Calculated properties

Within r2SCAN+rVV10, the reaction SiH3* → SiH2* + H* (decomposition of an adsorbed fragment; the group's H moves to a surface Si atom that is three or more bonds from its site, and its Si atom bonds to a surface Ge atom that is two bonds from its site) at the two atoms of one dimer (Si-SiH3 and Si-H) on otherwise clean Si(001)-2×1 with one Ge atom substituted at the nearest equivalent top-layer site that is not bonded to the site (cell cross-section 2.36 nm² parallel to the surface) (remark: this method missed its lab check on barriers; a spin crossing wasn't calculated; a structure isn't fully relaxed) is found to have an activation energy of 0.88 eV and a reverse barrier of 1.32 eV.
Within HSE06, an O vacancy decorated with NH near the interface of amorphous SiO2 on amorphous InGaZnO4 (z = 1.2 Å into amorphous InGaZnO4, with z = 0 at interface 2) (remark: one site in one model) is found to have a total spin moment in charge state +1 of 1 Bohr magnetons and a highest Hirshfeld atomic spin density, on N, q = +1 of 0.79 Bohr magnetons.
a freestanding (010)-oriented monoclinic ZrO2 (P21/c) thin film with a thickness of 6 cation layers (each face losing 2 O per 27 Å² and gaining 2 F for every O lost) was studied in r2SCAN+rVV10 (remark: not checked against measurements), where its bulk-referenced out-of-plane strain between cation planes 1 and 2 (labeled from the surface, two-face average) equals 0.8 %, its bulk-referenced out-of-plane strain between cation planes 2 and 3 (labeled from the surface, two-face average) equals 0.1 % and its bulk-referenced out-of-plane strain between cation planes 3 and 4 (labeled from the surface, two-face average) equals 0.1 %.
Within transition-state theory on HSE06-D3(BJ)//r2SCAN+rVV10 with a CCSD(T) cluster correction, the etch step (*O)3SiF + H2S(g) → (*O)2SiF(SH) + *OH (H2S breaking the Si-O back bond) on hydroxylated α-cristobalite SiO2(101) (4.9 OH/nm², single silanols) (computational cell spanning 1.63 nm² in the surface plane) (remark: r2SCAN+rVV10 missed its lab check on barriers) is found to have a log10 reaction rate (s⁻¹ per free site, from gas, 1 Torr, 25 °C) of -27.7, a log10 reaction rate (s⁻¹ per free site, from gas, 1 Torr, 250 °C) of -15.0, a log10 reaction rate (s⁻¹ per free site, from gas, 1 Torr, 600 °C) of -8.1, a log₁₀ of the surface reaction rate constant k (s⁻¹) from the adsorbed state at 25 °C of -25.1, a log₁₀ of the surface reaction rate constant k (s⁻¹) from the adsorbed state at 250 °C of -9.4 and a log₁₀ of the surface reaction rate constant k (s⁻¹) from the adsorbed state at 600 °C of -1.0.
Within rev-vdW-DF2, CH3CO(a) → CH2CO(a) + H(a) on the Rh(111) facet (remark: this method missed its lab check) is found to have a reaction barrier measured from the adsorbed reactant of 0.73 eV.
Within binary-encounter-Bethe (BEB) theory on Hartree-Fock orbitals with an ωB97M-V threshold, gaseous Ir(OH)2 (name: dihydroxoiridium) (remark: not checked against measurements; Hartree-Fock's electronic state may differ from DFT's; a ground state's spin is unsure; spin-contaminated) is found to have a total ionization cross section at an incident electron energy of 10 eV of 0.0703 Å², a total ionization cross section at an incident electron energy of 12 eV of 0.335 Å², a total ionization cross section at an incident electron energy of 15 eV of 1.19 Å², a total ionization cross section at an incident electron energy of 20 eV of 2.97 Å², a total ionization cross section at an incident electron energy of 30 eV of 5.69 Å² and a total ionization cross section at an incident electron energy of 50 eV of 8.06 Å².
Within RPBE, a single bismuth atom on the (110) face of molybdenum (no chemical reaction with the support) (remark: the same calculation in r2SCAN+rVV10 missed its lab check) is found to have a single-atom adsorption strength relative to the gas-phase atom (higher = more strongly bound) of 3.75 eV.
the aqueous cleavage of the Si-Ge bond of Si(GeH3)F2-GeH3 (a cluster model of SiGe) by water (3 further explicit waters, in pure water, associative path) was studied in B3LYP-D4/C-PCM (remark: this method missed its lab check; ωB97M-V's barriers for Ge and SiGe are far above those from measured etch rates), where its Gibbs free energy rise ΔG (25 °C, between the two barrier-defining points of ωB97M-V) equals 75.9 kJ mol⁻¹.
Within r2SCAN, a free-standing 1.16 nm diameter [110] nanowire of RhSi (space group P213) (54 atoms per repeat, as Rh27Si27, 300 K, current along the wire) (remark: not checked against measurements) is found to have a ballistic conductance at E − E_F = -0.2 eV of 1.81 G₀, a ballistic conductance at E − E_F = -0.1 eV of 2.57 G₀, a ballistic conductance at E − E_F = +0.1 eV of 2.50 G₀ and a ballistic conductance at E − E_F = +0.2 eV of 2.51 G₀.
GaEt3 adsorbed on Si(100)-(2×1), with one NH2 and one H on each dimer, and every NH2 on the same side of the row (adsorbed as the whole molecule, 0.85 per square nanometre) was studied in r2SCAN+rVV10 (remark: not checked against measurements), where its adsorption energy, defined as E(adsorbate/surface) − E(surface) − E(free adsorbate) equals -1.11 eV.
Within r2SCAN, a Zn atom (bonded to 4 O; 3.23 Å from the defect) at an O vacancy holding one H (charge -1; as H on metal; the missing O was bonded to 2 In and 1 Ga; nearest metals Ga at 1.8 Å, In at 1.8 Å, In at 2.0 Å, Ga at 3.2 Å and Ga at 3.2 Å) in amorphous phase of In-Ga-Zn-O with 1:3:2 cation stoichiometry (remark: such values missed their lab check; a learned potential made the glass; it may ionize in a larger cell; metals trap two of the electrons, and in HSE06 such forms are almost never as stable as charge +1) is found to have a ⁶⁷Zn NMR quadrupolar coupling parameter C_Q of 23.7 MHz and a quadrupolar asymmetry of 0.69.
An In atom (bonded to 5 O; 2.70 Å from the defect) at an O vacancy (charge 0; the missing O was bonded to 3 In and 1 Ga; nearest metals In at 1.5 Å, Ga at 1.8 Å, In at 2.6 Å, In at 2.7 Å and Ga at 3.2 Å) in amorphous InGaZnO4 of low density (5.53 g/cm³) was studied in LAK on r2SCAN geometries (remark: such values missed their lab check, which had only other elements; a learned potential made the glass; includes a lasting rearrangement of the glass), where its C_Q(¹¹⁵In) equals -254 MHz.
An inhibitor layer of butylsilane (bound by SiH3(nBu) → SiC4H11* + ½ H2) on Cu(111) (clean surface) (cell footprint 1.48 nm²) was studied in r2SCAN+rVV10 (remark: this method missed its lab check on layers' densities and losses; a denser layer of further products may form), where its full-layer coverage, until sites run out or further molecules gain over 0.8 eV less than the first equals 6.1 molecules per nm².
Within RPBE on r2SCAN geometries, an Au atom occupying a Co lattice site in CoSi2 (space group Fm-3m, no. 225) (remark: not checked against measurements) is found to have an Au impurity formation energy, referenced to bulk Au and bulk Co of 1.86 eV.
Within r2SCAN, Ti in an interstitial position in diamond-cubic Ge (space group Fd-3m, no. 227) (ground-state configuration in each charge state) is found to have a principal value of the isotropic elastic dipole tensor, P, for q = +1 and E_F = E_VBM (positive = expansive) of 6.5 eV.
Within r2SCAN, S replacing Si at the coincidence-lattice interface between Ru(0001) and Si-terminated CoSi2(111) (1 solute per 0.86 nm², 7:13 surface unit cell match, twist angle 5.2°, Ru strain 2% and 2%) (remark: this method missed its lab check; an idealized interface, with no sites tried inside the Ru; the conductor would break within itself first) is found to have a Rice-Wang embrittlement energy per solute atom, signed negative for embrittlers and positive for cohesion enhancers, solute ending up on the Ru fracture surface of -1.87 eV and a W_sep(segregated) − W_sep(clean), solute on the Ru free surface of -0.35 J m-2.